Calculated properties

At the PBEsol level, GdMnSi [P4/nmm] shows a density of states within about 0.4 eV of the Fermi level of 0.843 states/eV per atom, a spin polarisation near the Fermi level of -19.84 % and a largest spin moment on one atom of 7.124 μB.

According to r²SCAN+rVV10, a sheet of SnS [Cmc21] (3 layers) has a cleavage energy of 0.51 J/m2.

According to PBEsol, TaWN [P4/nmm] has a bulk modulus of 344 GPa.

At the LDA level, A15 Mo3Pt [Pm-3n] shows a density of states within about 0.4 eV of the Fermi level of 1.018 states/eV per atom.

According to r²SCAN, a thin film exposing the (10-11) face of Ba2Sr7 (thickness ≈ 10 Å, indexed as {811} in the underlying cubic cell, Ca substituted for the outermost Sr) has a work function of 2.56 eV.

At the r²SCAN level, a neutral Ta vacancy (next to 4 Co and 8 Ru) in Ta2Ru5Co [P4/mmm] (32-atom cell) (remark: doubtful: the cells may be in different spin or electronic states, so their differences needn't come from the stated change) shows a density of states within about 0.4 eV of the Fermi level of 1.046 states/eV per atom and a net spin moment of the cell of 8.764 μB.

At the r²SCAN level, the (100) surface of RbAuS2 [P4/mbm] (15.3 Å film) shows a surface energy of 0.22 J/m2.

At the r²SCAN level, a neutral Se vacancy (site 1 of 2) in La8GeSe4S3 [R-3m] (32-atom cell) shows a mean outward shift of the defect site's first shell of neighbours of -0.028 Å and a largest shift of a host atom of 0.066 Å.